DFT results

| Formula | System | Functional | Remark | Quadrupole coupling C_Q of ¹¹⁵In [MHz] | Field-gradient asymmetry η |
|---|---|---|---|---|---|
| a-InGaZnO<sub>4</sub> (low density, 5.53 g/cc) | In atom (bonded to 6 O; 2.56 Å from the defect) at interstitial H (charge -1; as a hydroxyl; nearest metals In at 2.6 Å, In at 2.7 Å, In at 2.9 Å, Ga at 3.1 Å and In at 3.3 Å) | r2SCAN meta-GGA | such values missed their lab check, which had only other elements; a learned potential made the glass; metals trap two of the electrons, and in HSE06 such forms are almost never as stable as charge +1 | -158 | 0.77 |